Calculated properties

Compound; Case; Functional; d_min(Ag-Ru) [Å]; QTAIM (Bader) atomic charge of the Ag solute [e]; Expansion normal to the boundary relative to the clean boundary [Å]
Ag-decorated (101̄1)[12̄10] symmetric tilt grain boundary in hcp Ru; substitutional (Ru replaced), solute loading 1.52 atoms per nm²; DFT-r2SCAN; 2.65; -0.09; 0.03